cubic Si4GeC3 [P-43m], -1% biaxial strain in the (110) plane
functional: DFT-PBE
remark: doubtful
D(E) averaged from about 0.2 eV below to about 0.2 eV above EF: 0.116 states/eV per atom

tetragonal W2B [I4/mcm]
functional: PW91
D(E) averaged from about 0.2 eV below to about 0.2 eV above EF: 0.577 states/eV per atom

Cu4In3Sn [Pmm2]
functional: DFT-r2SCAN
D(E) averaged from about 0.2 eV below to about 0.2 eV above EF: 0.318 states/eV per atom

hexagonal CoSe [P63/mmc], -1.2% uniaxial strain along [0001]
functional: DFT-r2SCAN
D(E) averaged from about 0.2 eV below to about 0.2 eV above EF: 0.798 states/eV per atom
strain energy Es: 0.765 meV/atom
axial stress under uniaxial loading (tensile positive): -1.402 GPa

TiAgGa2 [Fm-3m]
functional: LDA (VWN)
D(E) averaged from about 0.2 eV below to about 0.2 eV above EF: 0.961 states/eV per atom
mean Fermi velocity ⟨vF⟩: 2.802 10⁵ m/s
largest single-site spin moment (m_max): 0.039 μ_B

tetragonal Zn4ScLiGe4 [P4mm]
functional: DFT-PBE
D(E) averaged from about 0.2 eV below to about 0.2 eV above EF: 0.325 states/eV per atom

rhombohedral ZrTaCN [R3m]
functional: DFT-PBE
D(E) averaged from about 0.2 eV below to about 0.2 eV above EF: 0.291 states/eV per atom
mean Fermi velocity ⟨vF⟩: 7.812 10⁵ m/s

orthorhombic GeSiC2 [Pmm2]
functional: DFT-PBE
D(E) averaged from about 0.2 eV below to about 0.2 eV above EF: 0.263 states/eV per atom
mean Fermi velocity ⟨vF⟩: 7.526 10⁵ m/s

orthorhombic MoNb [Cmmm]
functional: DFT-PBE
D(E) averaged from about 0.2 eV below to about 0.2 eV above EF: 0.637 states/eV per atom
mean Fermi velocity ⟨vF⟩: 7.526 10⁵ m/s

tetragonal AlCuLa2 [P4/mmm], -0.5% uniaxial strain along [001]
functional: vdW-DF-cx
D(E) averaged from about 0.2 eV below to about 0.2 eV above EF: 0.882 states/eV per atom
mean Fermi velocity ⟨vF⟩: 3.235 10⁵ m/s
strain energy Es: 0.086 meV/atom
axial stress under uniaxial loading (tensile positive): -0.184 GPa

rhombohedral Sr3Ba3Cs2 [R3m], +2% uniaxial strain along [0001], other dimensions held
functional: PBE+D4
D(E) averaged from about 0.2 eV below to about 0.2 eV above EF: 1.639 states/eV per atom

TiSi [Cmmm]
functional: LDA+SOC
D(E) averaged from about 0.2 eV below to about 0.2 eV above EF: 0.570 states/eV per atom

SnGe3 [P-4m2]
functional: r²SCAN+rVV10
D(E) averaged from about 0.2 eV below to about 0.2 eV above EF: 0.026 states/eV per atom
Voigt–Reuss–Hill shear modulus: 42.42 GPa
VRH Young's modulus: 104.1 GPa
stiffness matrix element C11: 124.7 GPa
stiffness matrix element C12: 21.97 GPa
stiffness matrix element C13: 42.90 GPa

tetragonal ZrNbSr2O6 [P4/mmm], at 5 GPa
functional: AM05
D(E) averaged from about 0.2 eV below to about 0.2 eV above EF: 0.201 states/eV per atom

L12 Cu3Pd, +1% biaxial strain in the (111) plane
functional: WC
D(E) averaged from about 0.2 eV below to about 0.2 eV above EF: 0.373 states/eV per atom
mean Fermi velocity ⟨vF⟩: 6.317 10⁵ m/s
strain energy Es: 1.616 meV/atom
mean in-plane normal stress in the tension-positive convention: 2.818 GPa

Ru2Co [C2/c], on the lattice of Ru2Rh
functional: optB88-vdW
D(E) averaged from about 0.2 eV below to about 0.2 eV above EF: 1.246 states/eV per atom
degree of spin polarisation around EF: -8.63 %
largest single-site spin moment (m_max): 1.135 μ_B

orthorhombic HgB2CGe [Pmn21]
functional: RPBE
D(E) averaged from about 0.2 eV below to about 0.2 eV above EF: 0.231 states/eV per atom

L12 ZrIr3 [Pm-3m]
functional: DFT-PBEsol
D(E) averaged from about 0.2 eV below to about 0.2 eV above EF: 0.674 states/eV per atom
mean Fermi velocity ⟨vF⟩: 5.221 10⁵ m/s

hexagonal NbTiN2 [P-6m2], +3% uniaxial strain along [0001], other dimensions held
functional: DFT (LDA)
D(E) averaged from about 0.2 eV below to about 0.2 eV above EF: 0.442 states/eV per atom
mean Fermi velocity ⟨vF⟩: 3.604 10⁵ m/s

tetragonal NbH [I4/mmm], +0.75% biaxial strain in the (001) plane
functional: DFT-PBEsol
D(E) averaged from about 0.2 eV below to about 0.2 eV above EF: 0.509 states/eV per atom
mean Fermi velocity ⟨vF⟩: 4.988 10⁵ m/s
strain energy Es: 0.596 meV/atom
mean in-plane normal stress in the tension-positive convention: 1.885 GPa

tetragonal ZnCo6GeC2 [P4/mmm], -0.8% biaxial strain in the (001) plane
functional: DFT-PBE
D(E) averaged from about 0.2 eV below to about 0.2 eV above EF: 0.569 states/eV per atom

Ti3W4 [Fmmm], +0.8% uniaxial strain along [001]
functional: DFT-PBE
D(E) averaged from about 0.2 eV below to about 0.2 eV above EF: 1.216 states/eV per atom
strain energy Es: 0.540 meV/atom
axial stress under uniaxial loading (tensile positive): 1.496 GPa

rhombohedral Zr2Hf2N3 [R3m], -1.5% biaxial strain in the (10-10) plane
functional: AM05
D(E) averaged from about 0.2 eV below to about 0.2 eV above EF: 0.535 states/eV per atom

tetragonal TaTiO4 [P-4m2]
functional: DFT-PBE
D(E) averaged from about 0.2 eV below to about 0.2 eV above EF: 0.709 states/eV per atom
degree of spin polarisation around EF: 84.18 %
largest single-site spin moment (m_max): 0.702 μ_B